Calculated properties

We ran binary-encounter-Bethe (BEB) theory on G0W0 levels//ωB97X-D3(BJ) on gaseous HfMeCl3 (name: trichloro(methyl)hafnium) (remark: not checked against measurements) and found that its total electron impact ionisation cross-section at 12 eV is 0.124 Å², its total electron impact ionisation cross-section at 15 eV is 2.26 Å², its total electron impact ionisation cross-section at 20 eV is 6.73 Å², its total electron impact ionisation cross-section at 30 eV is 12.4 Å², its total electron impact ionisation cross-section at 50 eV is 16.7 Å² and its total electron impact ionisation cross-section at 70 eV is 17.4 Å². We ran binary-encounter-Bethe (BEB) theory on G0W0 levels//ωB97X-D3(BJ) on gaseous NiO(OH) (name: hydroxooxonickel) (remark: not checked against measurements) and found that its total electron impact ionisation cross-section at 12 eV is 0.0831 Å², its total electron impact ionisation cross-section at 15 eV is 0.747 Å², its total electron impact ionisation cross-section at 20 eV is 2.06 Å², its total electron impact ionisation cross-section at 30 eV is 3.96 Å², its total electron impact ionisation cross-section at 50 eV is 5.96 Å² and its total electron impact ionisation cross-section at 70 eV is 6.75 Å². We ran binary-encounter-Bethe (BEB) theory on G0W0 levels//ωB97X-D3(BJ) on gaseous InH3(C2H4) (name: (ethylene)trihydridoindium) (remark: not checked against measurements) and found that its total electron impact ionisation cross-section at 12 eV is 0.688 Å², its total electron impact ionisation cross-section at 15 eV is 2.05 Å², its total electron impact ionisation cross-section at 20 eV is 4.51 Å², its total electron impact ionisation cross-section at 30 eV is 7.98 Å², its total electron impact ionisation cross-section at 50 eV is 10.7 Å² and its total electron impact ionisation cross-section at 70 eV is 11.2 Å². We ran binary-encounter-Bethe (BEB) theory on Hartree-Fock orbitals with an ωB97M-V threshold on gaseous LaCl2(OEt) (name: dichloro(ethoxo)lanthanum) (remark: not checked against measurements) and found that its total electron impact ionisation cross-section at 12 eV is 0.335 Å², its total electron impact ionisation cross-section at 15 eV is 2.63 Å², its total electron impact ionisation cross-section at 20 eV is 6.73 Å², its total electron impact ionisation cross-section at 30 eV is 12.2 Å², its total electron impact ionisation cross-section at 50 eV is 16.9 Å² and its total electron impact ionisation cross-section at 70 eV is 18.0 Å². We ran binary-encounter-Bethe (BEB) theory on G0W0 levels//ωB97X-D3(BJ) on gaseous YFCl2 (name: dichlorofluoroyttrium) (remark: not checked against measurements) and found that its total electron impact ionisation cross-section at 12 eV is 0.0499 Å², its total electron impact ionisation cross-section at 15 eV is 1.76 Å², its total electron impact ionisation cross-section at 20 eV is 4.71 Å², its total electron impact ionisation cross-section at 30 eV is 8.42 Å², its total electron impact ionisation cross-section at 50 eV is 11.4 Å² and its total electron impact ionisation cross-section at 70 eV is 12.1 Å². When gaseous GeCl3(OiPr) (name: trichloro(isopropoxy)germane) is calculated with binary-encounter-Bethe (BEB) theory on G0W0 levels//ωB97X-D3(BJ) (remark: not checked against measurements), the total electron impact ionisation cross-section at 12 eV is 0.0841 Å², the total electron impact ionisation cross-section at 15 eV is 2.28 Å², the total electron impact ionisation cross-section at 20 eV is 7.61 Å², the total electron impact ionisation cross-section at 30 eV is 15.2 Å², the total electron impact ionisation cross-section at 50 eV is 21.5 Å² and the total electron impact ionisation cross-section at 70 eV is 22.8 Å². When gaseous GeCl3(dmae) (name: trichloro(2-dimethylaminoethoxy)germane) is calculated with binary-encounter-Bethe (BEB) theory on G0W0 levels//ωB97X-D3(BJ) (remark: not checked against measurements), the total electron impact ionisation cross-section at 12 eV is 0.669 Å², the total electron impact ionisation cross-section at 15 eV is 3.72 Å², the total electron impact ionisation cross-section at 20 eV is 10.0 Å², the total electron impact ionisation cross-section at 30 eV is 19.3 Å², the total electron impact ionisation cross-section at 50 eV is 26.9 Å² and the total electron impact ionisation cross-section at 70 eV is 28.4 Å². We ran binary-encounter-Bethe (BEB) theory on G0W0 levels//ωB97X-D3(BJ) on gaseous SF (name: sulfur monofluoride) (remark: not checked against measurements) and found that its total electron impact ionisation cross-section at 12 eV is 0.198 Å², its total electron impact ionisation cross-section at 15 eV is 0.680 Å², its total electron impact ionisation cross-section at 20 eV is 1.50 Å², its total electron impact ionisation cross-section at 30 eV is 2.90 Å², its total electron impact ionisation cross-section at 50 eV is 4.14 Å² and its total electron impact ionisation cross-section at 70 eV is 4.49 Å². We ran binary-encounter-Bethe (BEB) theory on G0W0 levels//ωB97X-D3(BJ) on gaseous GeMe4 (name: tetramethylgermane) (remark: not checked against measurements) and found that its total electron impact ionisation cross-section at 12 eV is 0.594 Å², its total electron impact ionisation cross-section at 15 eV is 2.25 Å², its total electron impact ionisation cross-section at 20 eV is 6.39 Å², its total electron impact ionisation cross-section at 30 eV is 12.0 Å², its total electron impact ionisation cross-section at 50 eV is 16.2 Å² and its total electron impact ionisation cross-section at 70 eV is 16.8 Å². When gaseous SiMe3(OAc) (name: (acetato)trimethylsilane) is calculated with binary-encounter-Bethe (BEB) theory on Hartree-Fock orbitals with an ωB97M-V threshold (remark: not checked against measurements), the total electron impact ionisation cross-section at 12 eV is 0.213 Å² and the total electron impact ionisation cross-section at 15 eV is 1.24 Å². When gaseous HfCl4(py) (name: tetrachloro(pyridine)hafnium) is calculated with binary-encounter-Bethe (BEB) theory on G0W0 levels//ωB97X-D3(BJ) (remark: not checked against measurements), the total electron impact ionisation cross-section at 12 eV is 0.606 Å², the total electron impact ionisation cross-section at 15 eV is 4.65 Å², the total electron impact ionisation cross-section at 20 eV is 11.8 Å², the total electron impact ionisation cross-section at 30 eV is 21.6 Å², the total electron impact ionisation cross-section at 50 eV is 29.3 Å² and the total electron impact ionisation cross-section at 70 eV is 30.7 Å².